We ran LAK on r2SCAN geometries on an O atom (bonded to 3 In and 1 Zn at 2.11 to 2.21 Å) in amorphous mixed oxide of indium, gallium and zinc in the atomic proportions 4:1:1 (quenched sample no. 7, free of defects) (remark: such values missed their lab check; a learned potential made the glass) and found that its oxygen-17 quadrupolar coupling C_Q is 2.35 MHz.

When the Ru-F complex (substitutional Ru and off-center substitutional F on two Mo sites) in cubic Mo [Im-3m] (3.45 Å pair in a 108-site cell, parent sites 2.73 Å apart, no host atom common to both first shells, F–Mo coordination number 5) is calculated with DFT (r2SCAN) (remark: this method missed its lab check on indium's pairs in Cu and Ag; may include binding to the vacancy beside F), the binding energy (positive for attraction) is 0.423 eV.

We ran r2SCAN ΔSCF on r2SCAN+rVV10 geometries on a surface Hf atom (bonded to 6 O, and to N of the adsorbate; 0.9 Å below the adsorbate-free surface's top heavy atom; one of 2 alike) beside the adsorbed product of the step SiH(NMe2)3 → SiH(NMe2)2* + NMe2* on bare monoclinic HfO2(-111) (coverage 0.76 per nm²) (remark: its lab check passed, but had no case like this; the product may have lower forms; less sure for a transition metal in a compound) and found that its ΔBE(Hf 4f7/2) vs. the substrate peak is 0.22 eV, its initial-state contribution to the Hf 4f7/2 core-level shift relative to the substrate peak is 0.21 eV and its final-state (screening) contribution to the Hf 4f7/2 binding energy shift from the substrate line is 0.01 eV.

When gaseous Ni(MeCp)(allyl) (name: (allyl)(methylcyclopentadienyl)nickel) is calculated with G0W0@ωB97X-D3(BJ)//ωB97X-D3(BJ) (remark: not checked against measurements), the binding energy of occupied level 7 counted down from the HOMO, degenerate levels counted once is 11.1 eV, the binding energy of occupied level 8 counted down from the HOMO, degenerate levels counted once is 12.3 eV, the binding energy of occupied level 9 counted down from the HOMO, degenerate levels counted once is 12.6 eV, the binding energy of occupied level 10 counted down from the HOMO, degenerate levels counted once is 13.0 eV, the binding energy of occupied level 11 counted down from the HOMO, degenerate levels counted once is 13.2 eV and the binding energy of occupied level 12 counted down from the HOMO, degenerate levels counted once is 13.6 eV.

When an O atom (bonded to 2 Ga and 1 Zn at 1.88 to 1.94 Å) in amorphous mixed oxide of indium, gallium and zinc in the atomic proportions 1:4:1 (quenched sample no. 4, free of defects) is calculated with LAK on r2SCAN geometries (remark: such values missed their lab check; a learned potential made the glass; the sign means little, as η is near 1), the oxygen-17 quadrupolar coupling C_Q is 3.10 MHz.

When the reaction Ir(MeCp)(chd)* + O* → Ir(cyclo[CH2CHCHCHCHCH])(MeCp)* + OH* on Ir(211) precovered with 7.7 O per nm² (1.82 nm² cell, chd: 1,3-cyclohexadiene) is calculated with harmonic transition-state theory on rev-vdW-DF2 (remark: this method missed its lab check on clean surfaces' barriers; an adsorbate's ring lies on the surface, and has nearly left its metal; an adsorbed state may be short-lived; the barrier may be far too high, as the path may not begin at the reactant's lowest pose; may be too fast, as any rise to the separated fragments isn't counted), the log10 of the forward reaction rate per site in s⁻¹ at unit coverages and 200 °C is -2.2, the log10 of the forward reaction rate per site in s⁻¹ at unit coverages and 300 °C is 0.2 and the log10 of the forward reaction rate per site in s⁻¹ at unit coverages and 400 °C is 1.8.

When aqueous-phase Ge–O bond cleavage by H2O in the Ge(OH)3-OSiH3 model cluster for the oxide of SiGe (pure water, 4 explicit water molecules added, via the associative pathway) is calculated with LC-ωPBE-D3(BJ)/SMD//B3LYP-D4 (remark: this method missed its lab check; in ωB97M-V/SMD it lies below a neighboring minimum, so is no barrier from that side), the G(TS1) − G(separated reactants) for Ge–O formation at 25 °C is 37.8 kJ/mol, the ΔG(TS2, 2 H transfers) vs. separated reactants at 25 °C is 55.1 kJ/mol, the ΔG‡ for H transfer via TS3 measured from the separated reactants at 25 °C is 54.4 kJ/mol and the free energy of the Ge–O bond-breaking transition state TS4 relative to the isolated reactants at 25 °C is 43.8 kJ/mol.

When cyclo[CH(SiH)CHCHCHCH] adsorbed on Si/Ti-terminated C54-TiSi2(131) (axes a < b < c) is calculated with RPBE//rev-vdW-DF2 (remark: the same calculation in rev-vdW-DF2 missed its lab check; some starts fell apart, so it may be short-lived), the E_form (ref. SiH4(g), CH4(g), H2(g)) is 5.68 eV.

We ran DFT (r2SCAN) on the boron–nitrogen complex (B_{Ga}–N_{i}) in alpha-GaN (charge 0, Cs symmetry, local vibrational mode: the 3rd highest of 10) and found that its polar angle θ of the displacement relative to c (defect B) is 21 °.

We ran LC-ωPBE-D3(BJ)/SMD//B3LYP-D4 on the aqueous cleavage of the Ta-O bond of TaO(OH)2-OTaO(OH)2 (a cluster model of Ta2O5) by F⁻ (2 further explicit waters, etchant at 1 mol/L, a path on which the metal first binds the new group) (remark: this method missed its lab check; includes the metal's uptake of water; the metal may hold too few waters; forms with a further bridge, which can be much lower, were left out) and found that its Gibbs energy change ΔG for forming the prereaction complex from the separated reactants at 25 °C is -51.1 kJ/mol, its G(TS1) − G(separated reactants) for Ta–F formation at 25 °C is -34.0 kJ/mol, its Gibbs energy with respect to the infinitely separated reactants of the intermediate with the bond intact and a new group other than water coordinated to the metal at 25 °C is -88.8 kJ/mol and its G_rel of the product complex (25 °C, reference: infinitely separated reactants) is -48.1 kJ/mol.

When the gas-phase reaction MoO2(acac)2 + SiH3NHSiH3 → MoO2(N(SiH3)2)(acac) + Hacac (second reactant: a molecular model of an imide bridge; surface modeled: silicon nitride; Hacac: acetylacetone (enol), acac: acetylacetonate) is calculated with PBE0-D3(BJ)//ωB97X-D3(BJ) (remark: not checked against measurements), the 298 K reaction enthalpy is 37.4 kJ/mol.

We ran DFT (r2SCAN) on Ga diffusion in bulk fcc Rh (remark: this method missed its lab check) and found that its energy of substitutional Ga relative to the lowest-energy Ga configuration there is 0.00 eV and its excess energy of the Ga_Rh–V_Rh defect complex over the most favorable Ga state there is 1.72 eV.